First-principles data

When a Sb-on-Ta substitution (Sb(Ta)) in TaWS3Se (No. 8) (25% Sb doping) is calculated with HISS, the electronic DOS in a window of about ±0.4 eV centered on the Fermi energy is 0.121 states/eV per atom.
We ran GGA-PBEsol on a thin film exposing the (111) face of VPd3 (about 11 Å thick, with zinc in place of the outermost palladium) and found that its work function is 4.58 eV.
We ran r2SCAN50 on a Sr-on-Na substitution (Sr(Na)) (site 2 of 2) in Na2LiScCl6 (No. 146) (1/6 substitution) and found that its computed largest energy gap near the Fermi level is 4.854 eV, its computed highest occupied to lowest unoccupied eigenvalue gap is 1.594 eV, its total spin moment ms of the cell is 1 μB and its max. atomic spin moment ms is 0.801 μB.
We ran r²SCAN on HfTiZnN (Cmcm) and found that its electronic DOS in a window of about ±0.4 eV centered on the Fermi energy is 0.406 states/eV per atom, its modulus of rigidity (Hill average) is 115.4 GPa, its aggregate Young's modulus Y (VRH) is 282.0 GPa, its νH is 0.222, its longitudinal sound speed in the polycrystalline material is 5.893 km s⁻¹ and its transverse wave speed cT in a polycrystalline solid is 3.522 km s⁻¹.
We ran r2SCAN+D3(BJ) on a 2D sheet of SnTaVS6 (No. 8) (2 ML) (remark: doubtful: the average over energy may be far from the value at the Fermi level itself, and can even change the other way) and found that its electronic DOS in a window of about ±0.2 eV centered on the Fermi energy is 0.139 states/eV per atom.
We ran SevenNet-l3i5 (machine-learned potential) on a neutral vacant Rh site (Va(Rh)) in LiZrRhSn (No. 216) (32-atom simulation cell, with respect to the elemental phases) and found that its ΔEf is 2.56 eV.
We ran MACE-MPA-0 (machine-learned potential) on ZrFe4Ge2 (P42/mnm) and found that its volume per atom is 13.6 Å3/atom.
When the Mg4AgGa5 (110) surface (No. 123) (6.3 Å thick film) is calculated with HSE (remark: doubtful: it includes the strain energy of another functional's geometry), the surface formation energy is 0.73 J/m^2.
We ran MS-PBEl on the Mg3ZnO4 (010) surface (No. 8) (8.2 Å thick film) and found that its ionization potential (IP) is 5.41 eV.
When Bi2Ge2O7 (No. 12) is calculated with GGA-PBEsol, the electron effective mass is 0.53 m_0.
When a Sn-on-Ta substitution (Sn(Ta)) (3-fold site) in Ba5Ta4O15 (No. 164) (1/4 substitution) is calculated with r2SCAN-L (remark: doubtful: it includes the strain energy of another functional's geometry), the energy of substitution is 7.14 eV.
We ran HSE on Re substituting for Nb (12-fold site) in Nb5Te4 (I4/m) (1 in 25) and found that its energy of substitution is 0.67 eV.
We ran r²SCAN on the (0001) face of niobium digermanide (NbGe2) (No. 181) (13.5 Å thick film) and found that its surface formation energy is 1.87 J/m^2.
We ran r²SCAN on FeNi3Ga12 (No. 38) and found that its electronic DOS in a window of about ±0.4 eV centered on the Fermi energy is 0.340 states/eV per atom.
We ran GGA-PBEsol on Ga2SbS4 (I4/m) and found that its heat of formation is -0.44 eV per atom.
When a neutral vacant vanadium site (Va(V)) in V6MnIn (No. 200) (32-atom simulation cell, with respect to the elemental phases) is calculated with GGA-PBEsol, the ΔEf is 2.83 eV.
We ran PBEsol+DMFT on a neutral vacant Te site (Va(Te)) (site 3 of 4) in Mo3VSe4Te4 (No. 156) (supercell of 36 atoms) and found that its max. long-lived d moment (PM state) is 0.696 μB and its largest instantaneous d-shell magnetic moment is 1.946 μB.
When the Y2Sc2CSn2 (001) surface (No. 139) (15.5 Å thick film) is calculated with r²SCAN, the electron affinity is 3.15 eV.
We ran PET-OMat-S (machine-learned potential) on the (0001) surface of CrRh2 (P63/mmc) (19.1 Å film) and found that its surface formation energy is 1.53 J/m^2.
We ran HSE on a neutral vacant Te site (Va(Te)) in CsLaSTe (No. 160) (28-atom simulation cell, with respect to the elemental phases) (remark: doubtful: it includes the strain energy of another functional's geometry) and found that its ΔEf is 4.28 eV.
We ran HSE on the CoPd2 (100) surface (No. 12) (9.7 Å thick film) (remark: doubtful: the cells may be in different spin or electronic states, so their differences needn't come from the stated change) and found that its net magnetic moment μ is 0.95 Bohr magnetons per atom.
We ran mBEEF on a thin film exposing the (110) face of Mg3PdZn (with a thickness of about 9 Å, orientation given in the ordered crystal's own axes) and found that its work function is 3.66 eV.
We ran GGA-PBEsol on Br substituting for Se (site 2 of 4) in Cd3Zn5Se4Te4 (R3m) (25% Br) (remark: doubtful) and found that its total spin moment ms of the cell is 0.131 μB and its max. atomic spin moment ms is 0.042 μB.
When the (101) surface of Ag3Cu2 (P4/nmm) (5.6 Å film) is calculated with GGA-PBEsol, the electronic DOS in a window of about ±0.2 eV centered on the Fermi energy is 0.287 states/eV per atom.